Computed values

compound & symmetry & method & refractive index at 589 nm nearly normal to the ab plane & index of refraction along b at a wavelength of 589 nm & n (λ = 589 nm, E at 5° to a) \\
\hline
Pb4O(BO3)(PO4) & P2_1/c & r2SCAN shifted to the HSE06 gap & 2.13 & 2.19 & 2.20 \\